First-principles data

compound & symmetry & system & theory & remark & result \\
\hline
BaBi$_{2}$B$_{4}$O$_{10}$ & No. 14 & Bi-on-Ba antisite (BiBa), at the chemical potential limit most favorable to the defect & r2SCAN with HSE06 band edges & further charges may be stable & ΔE$_{f}$(q = +1) with the Fermi energy at the VBM -1.61 eV; ΔE$_{f}$(q = 0) with the Fermi energy at the VBM 1.18 eV \\
LuSi deposited on O-terminated diamond (001) & - & - & r2SCAN & - & γ$_{int}$ -3.80 J m-2 \\